First-principles data

r2SCAN+rVV10 gives MnTeS₂ (P2/m, no. 10) a number of electrons in occupied 3d states per Mn atom of 5.3, a mean energy of the filled manganese 3d states measured from the Fermi level of -3.87 eV, a number of electrons in occupied 5s states per Te atom of 1.9, a mean energy of the filled tellurium 5s states measured from the Fermi level of -11.23 eV, a number of electrons in occupied 5p states per Te atom of 4.0 and a mean energy of the filled tellurium 5p states measured from the Fermi level of -2.83 eV.
DFT-r2SCAN gives Li₆Sn₂O₇ (P1̄, no. 2) a number of electrons in occupied 5s states per Sn atom of 0.6, a centroid of the occupied Sn 5s PDOS (E_VBM = 0) of -5.97 eV, a number of electrons in occupied 5p states per Sn atom of 0.9, a centroid of the occupied Sn 5p PDOS (E_VBM = 0) of -3.48 eV, a number of electrons in occupied 2p states per O atom of 5.2 and a centroid of the occupied O 2p PDOS (E_VBM = 0) of -1.69 eV.
DFT-r2SCAN gives GdNi2Hg (Pmma) a number of electrons in occupied 5d states per Hg atom of 9.9 and a mean energy of the filled mercury 5d states measured from the Fermi level of -7.87 eV.
r2SCAN+U+rVV10 predicts that CuRe₂(NH₃)₄O₈ (P1̄, no. 2) has a number of electrons in occupied 3d states per Cu atom of 9.3, a centroid of the occupied Cu 3d PDOS (E_VBM = 0) of -3.24 eV, a number of electrons in occupied 5d states per Re atom of 3.9, a centroid of the occupied Re 5d PDOS (E_VBM = 0) of -5.68 eV, a number of electrons in occupied 2p states per O atom of 4.7 and a centroid of the occupied O 2p PDOS (E_VBM = 0) of -3.55 eV.
r2SCAN+rVV10 predicts that Tl₃InPu₂Te₆ (C2/m, no. 12) has a number of electrons in occupied 6d states per Pu atom of 2.0, a number of electrons in occupied 5f states per Pu atom of 5.4, a centroid of the occupied Pu 5f PDOS (E_VBM = 0) of -0.87 eV, a number of electrons in occupied 5s states per Te atom of 1.7, a centroid of the occupied Te 5s PDOS (E_VBM = 0) of -10.74 eV and a number of electrons in occupied 5p states per Te atom of 4.3.
DFT-r2SCAN gives Ba₂AgAu₃Al₄ (P4̄m2, no. 115) a number of electrons in occupied 5p states per Ba atom of 6.0, a mean energy of the filled barium 5p states measured from the Fermi level of -13.35 eV, a number of electrons in occupied 4d states per Ag atom of 9.8, a mean energy of the filled silver 4d states measured from the Fermi level of -5.41 eV, a number of electrons in occupied 5d states per Au atom of 9.6 and a mean energy of the filled gold 5d states measured from the Fermi level of -5.11 eV.
DFT-r2SCAN predicts that Hf2Si (Pnma) has a number of electrons in occupied 5d states per Hf atom of 3.2, a mean energy of the filled hafnium 5d states measured from the Fermi level of -2.12 eV, a number of electrons in occupied 3p states per Si atom of 3.0 and a mean energy of the filled silicon 3p states measured from the Fermi level of -3.28 eV.
DFT-r2SCAN gives La₁₂Co₆Bi (Im3̄, no. 204) a number of electrons in occupied 5d states per La atom of 2.3, a mean energy of the filled lanthanum 5d states measured from the Fermi level of -1.58 eV, a number of electrons in occupied 4f states per La atom of 0.2, a mean energy of the filled lanthanum 4f states measured from the Fermi level of -1.27 eV, a number of electrons in occupied 3d states per Co atom of 7.9 and a mean energy of the filled cobalt 3d states measured from the Fermi level of -1.72 eV.
DFT-r2SCAN gives LaCoAl (P2₁/c, no. 14) a number of electrons in occupied 3p states per Al atom of 2.1 and a mean energy of the filled aluminum 3p states measured from the Fermi level of -2.08 eV.
r2SCAN+rVV10 predicts that Rb2Ge2S5 (C2/c) has a number of electrons in occupied 4p states per Rb atom of 6.0, a centroid of the occupied Rb 4p PDOS (E_VBM = 0) of -9.83 eV, a number of electrons in occupied 4s states per Ge atom of 1.2, a centroid of the occupied Ge 4s PDOS (E_VBM = 0) of -9.98 eV, a number of electrons in occupied 4p states per Ge atom of 2.2 and a number of electrons in occupied 3p states per S atom of 4.7.
DFT-r2SCAN predicts that silver selenite (Ag₂SeO₃) (P2₁/c, no. 14) has a number of electrons in occupied 4d states per Ag atom of 9.9, a centroid of the occupied Ag 4d PDOS (E_VBM = 0) of -1.78 eV, a number of electrons in occupied 4p states per Se atom of 2.2, a centroid of the occupied Se 4p PDOS (E_VBM = 0) of -5.42 eV, a number of electrons in occupied 2p states per O atom of 4.9 and a centroid of the occupied O 2p PDOS (E_VBM = 0) of -3.59 eV.
DFT-r2SCAN gives Zr2Ni2In (P4/mbm) a number of electrons in occupied 4d states per Zr atom of 3.1, a mean energy of the filled zirconium 4d states measured from the Fermi level of -2.33 eV, a number of electrons in occupied 3d states per Ni atom of 8.8, a mean energy of the filled nickel 3d states measured from the Fermi level of -2.21 eV, a number of electrons in occupied 5s states per In atom of 1.1 and a mean energy of the filled indium 5s states measured from the Fermi level of -6.35 eV.
r2SCAN+rVV10 predicts that KAgBaCl₄ (P2₁/m, no. 11) has a number of electrons in occupied 3p states per K atom of 6.0, a centroid of the occupied K 3p PDOS (E_VBM = 0) of -12.38 eV, a number of electrons in occupied 4d states per Ag atom of 9.9, a centroid of the occupied Ag 4d PDOS (E_VBM = 0) of -2.00 eV, a number of electrons in occupied 5p states per Ba atom of 6.0 and a centroid of the occupied Ba 5p PDOS (E_VBM = 0) of -11.58 eV.
DFT-r2SCAN gives Mg₂AuIn₂ (I4/mmm, no. 139) a number of electrons in occupied 5d states per Au atom of 9.8, a mean energy of the filled gold 5d states measured from the Fermi level of -5.22 eV, a number of electrons in occupied 5s states per In atom of 1.4, a mean energy of the filled indium 5s states measured from the Fermi level of -4.91 eV, a number of electrons in occupied 5p states per In atom of 2.2 and a mean energy of the filled indium 5p states measured from the Fermi level of -3.23 eV.
DFT-r2SCAN predicts that Sc₃MgC (C2/m, no. 12) has a number of electrons in occupied 3d states per Sc atom of 1.8, a mean energy of the filled scandium 3d states measured from the Fermi level of -1.57 eV, a number of electrons in occupied 2p states per C atom of 3.5 and a mean energy of the filled carbon 2p states measured from the Fermi level of -2.61 eV.
DFT-r2SCAN gives BiSnSbO₆ (P3̄1c, no. 163) a number of electrons in occupied 5p states per Sn atom of 0.9, a centroid of the occupied Sn 5p PDOS (E_VBM = 0) of -4.37 eV, a number of electrons in occupied 5s states per Sb atom of 0.7, a centroid of the occupied Sb 5s PDOS (E_VBM = 0) of -8.37 eV, a number of electrons in occupied 5p states per Sb atom of 1.1 and a centroid of the occupied Sb 5p PDOS (E_VBM = 0) of -4.99 eV.
DFT-r2SCAN predicts that KYb(BH₄)₄ (C2/c, no. 15) has a number of electrons in occupied 3p states per K atom of 6.0, a centroid of the occupied K 3p PDOS (E_VBM = 0) of -11.40 eV, a number of electrons in occupied 5d states per Yb atom of 1.8, a centroid of the occupied Yb 5d PDOS (E_VBM = 0) of -2.58 eV, a number of electrons in occupied 4f states per Yb atom of 13.1 and a centroid of the occupied Yb 4f PDOS (E_VBM = 0) of -1.30 eV.
DFT-r2SCAN predicts that AuInSn (P1̄, no. 2) has a number of electrons in occupied 5d states per Au atom of 9.6, a mean energy of the filled gold 5d states measured from the Fermi level of -5.28 eV, a number of electrons in occupied 5s states per In atom of 1.4, a mean energy of the filled indium 5s states measured from the Fermi level of -4.88 eV, a number of electrons in occupied 5p states per In atom of 1.9 and a mean energy of the filled indium 5p states measured from the Fermi level of -3.91 eV.
DFT-r2SCAN gives ZrNi₉Sb₂ (P4/mmm, no. 123) a number of electrons in occupied 4d states per Zr atom of 3.2, a mean energy of the filled zirconium 4d states measured from the Fermi level of -3.30 eV, a number of electrons in occupied 3d states per Ni atom of 8.9, a mean energy of the filled nickel 3d states measured from the Fermi level of -2.11 eV, a number of electrons in occupied 5s states per Sb atom of 1.6 and a mean energy of the filled antimony 5s states measured from the Fermi level of -11.14 eV.
DFT-r2SCAN predicts that Zr2CuGa3 (Cm) has a number of electrons in occupied 4d states per Zr atom of 3.1, a mean energy of the filled zirconium 4d states measured from the Fermi level of -1.99 eV, a number of electrons in occupied 3d states per Cu atom of 9.6, a mean energy of the filled copper 3d states measured from the Fermi level of -3.55 eV, a number of electrons in occupied 4s states per Ga atom of 1.0 and a mean energy of the filled gallium 4s states measured from the Fermi level of -7.19 eV.
DFT-r2SCAN predicts that La3Ni4Si4 (Immm) has a number of electrons in occupied 3p states per Si atom of 3.1 and a mean energy of the filled silicon 3p states measured from the Fermi level of -2.79 eV.
r2SCAN+U predicts that CoV5O12 (P1) has a number of electrons in occupied 3d states per Co atom of 7.1, a centroid of the occupied Co 3d PDOS (E_VBM = 0) of -4.42 eV, a number of electrons in occupied 3d states per V atom of 3.0, a centroid of the occupied V 3d PDOS (E_VBM = 0) of -5.06 eV, a number of electrons in occupied 2p states per O atom of 4.8 and a centroid of the occupied O 2p PDOS (E_VBM = 0) of -4.99 eV.
r2SCAN+rVV10 gives RbYSeS (P63mc) a number of electrons in occupied 4p states per Rb atom of 6.0, a centroid of the occupied Rb 4p PDOS (E_VBM = 0) of -10.39 eV, a number of electrons in occupied 4d states per Y atom of 1.7, a number of electrons in occupied 4p states per Se atom of 4.9, a centroid of the occupied Se 4p PDOS (E_VBM = 0) of -1.29 eV and a number of electrons in occupied 3p states per S atom of 5.0.
DFT-r2SCAN predicts that Ba₂BiIrO₆ (Fm3̄m, no. 225) has a number of electrons in occupied 5p states per Ba atom of 5.9, a mean energy of the filled barium 5p states measured from the Fermi level of -12.58 eV, a number of electrons in occupied 6s states per Bi atom of 1.7, a mean energy of the filled bismuth 6s states measured from the Fermi level of -8.74 eV, a number of electrons in occupied 6p states per Bi atom of 1.2 and a mean energy of the filled bismuth 6p states measured from the Fermi level of -5.65 eV.
DFT-r2SCAN gives HfIrZnAl (F4̄3m, no. 216) a number of electrons in occupied 3p states per Al atom of 2.7 and a centroid of the occupied Al 3p PDOS (E_VBM = 0) of -3.80 eV.
DFT-r2SCAN predicts that UPu₂S₄ (Pbam, no. 55) has a number of electrons in occupied 6d states per U atom of 2.1, a number of electrons in occupied 5f states per U atom of 3.1, a mean energy of the filled uranium 5f states measured from the Fermi level of -0.66 eV, a number of electrons in occupied 6d states per Pu atom of 1.9, a number of electrons in occupied 5f states per Pu atom of 5.5 and a mean energy of the filled plutonium 5f states measured from the Fermi level of -0.89 eV.
DFT-r2SCAN predicts that Ti₅VSb₂ (P4̄m2, no. 115) has a number of electrons in occupied 5p states per Sb atom of 3.8 and a mean energy of the filled antimony 5p states measured from the Fermi level of -4.18 eV.
DFT-r2SCAN gives Ba₃Ag₂In₄ (C2/m, no. 12) a number of electrons in occupied 5p states per Ba atom of 6.0, a mean energy of the filled barium 5p states measured from the Fermi level of -13.76 eV, a number of electrons in occupied 4d states per Ag atom of 9.9, a mean energy of the filled silver 4d states measured from the Fermi level of -4.63 eV, a number of electrons in occupied 5s states per In atom of 1.4 and a mean energy of the filled indium 5s states measured from the Fermi level of -5.12 eV.
DFT-r2SCAN predicts that Ca2TaIr4Ge3 (P-4m2) has a number of electrons in occupied 4p states per Ge atom of 3.1 and a mean energy of the filled germanium 4p states measured from the Fermi level of -4.15 eV.
DFT-r2SCAN gives La₂₁Mn₈Sn₇C₁₂ (Fm3̄m, no. 225) a number of electrons in occupied 5s states per Sn atom of 1.4, a mean energy of the filled tin 5s states measured from the Fermi level of -6.72 eV, a number of electrons in occupied 5p states per Sn atom of 3.2, a mean energy of the filled tin 5p states measured from the Fermi level of -1.29 eV, a number of electrons in occupied 2p states per C atom of 3.2 and a mean energy of the filled carbon 2p states measured from the Fermi level of -3.03 eV.
DFT-r2SCAN gives Y₃Mg₉Rh₂ (Immm, no. 71) a number of electrons in occupied 4d states per Y atom of 2.5, a mean energy of the filled yttrium 4d states measured from the Fermi level of -1.54 eV, a number of electrons in occupied 4d states per Rh atom of 8.8 and a mean energy of the filled rhodium 4d states measured from the Fermi level of -2.29 eV.
r2SCAN+rVV10 predicts that Y₆MoSb₂ (P6̄2m, no. 189) has a number of electrons in occupied 4d states per Y atom of 2.0, a mean energy of the filled yttrium 4d states measured from the Fermi level of -1.60 eV, a number of electrons in occupied 4d states per Mo atom of 5.5, a mean energy of the filled molybdenum 4d states measured from the Fermi level of -1.32 eV, a number of electrons in occupied 5s states per Sb atom of 1.5 and a mean energy of the filled antimony 5s states measured from the Fermi level of -9.81 eV.